DFT results

Q: What does transition-state theory on optB88-vdW//r2SCAN+rVV10 give for the reaction C5H14NSi* → CH2* + C4H12NSi* at a full inhibitor layer of (dimethylamino)trimethylsilane (bound by SiMe3(NMe2) → SiC5H14N* + ½ H2; 1.9 per nm²) on pristine Cu(110) (1.08 nm² supercell) (remark: r2SCAN+rVV10 missed its lab check on layers' densities and losses; the saddle may be that of another motion; with estimated vibrations)?
A: The Arrhenius activation energy Ea,f of the forward step, T = 250 °C is 1.39 eV, the decadic logarithm of the rate constant for the forward step in s⁻¹ at 250 °C is 0.2 and the log10 of forward reaction events per site per second at 250 °C, disregarding the reverse reaction is 0.2.